First-principles data

Calculations on Cs2MnPdCl6 [P4/mmm] (transition: Néel) with PBE force theorem, mean field yield a Néel temperature in the mean-field approximation (force theorem) of 559 K.